Compound; Symmetry; Theory; Volume [Å³/atom]
CdHg6Te7; #160; BEEF-vdW; 38.2